## film of V (110) on Al₂O₃ (100) (β-gallia type)
r2SCAN+rVV10 with HSE06 band edges results
electron barrier: 2.01 eV

## I4/mmm Ba₂ZnN₂ (001)/P4̄3m Cu₃NbSe₄ (100) interface
r2SCAN+rVV10 results
shortest distance across: 1.84 Å

## P4/nmm CaHBr (001)/Cmc2₁ Sr₂Nb₂O₇ (010) interface
r2SCAN+rVV10 results
work of separation: 0.371 J/m²
shortest distance across: 3.20 Å
interface dipole: 0.275 eV

## TaWCo6 (P-6m2)
DFT-PBEsol results
energy of formation: -0.21 eV per atom

## I4/mmm Hf₃Te₂ (001)/Fm3̄m MgO (100) interface
r2SCAN+rVV10 with HSE06 band edges results
remark: this method failed a lab check: a barrier's change between two metals on one substrate
electron barrier: 4.55 eV
hole barrier: 2.14 eV

## Fm3̄m BaF₂ (110) on top of R3c Ag₃AsS₃ (112̄0)
r2SCAN+rVV10 with HSE06 band edges results
valence offset (film less substrate): -4.22 eV
conduction offset (film less substrate): 2.84 eV

## P6₃mc AlN (112̄0) on top of P3̄m1 Rb₂PtC₂ (101̄0)
r2SCAN+rVV10 with HSE06 band edges results
valence offset (film less substrate): -3.69 eV
conduction offset (film less substrate): 0.466 eV

## Ru on InGaAs2(110)
r2SCAN with HSE06 band edges results
remark: this method failed a lab check: a barrier's change between two contacts on one III–V crystal; this method failed a lab check: a barrier's change between two nitrides or other such compounds on Si or Ge
electron barrier: -0.437 eV
hole barrier: 0.956 eV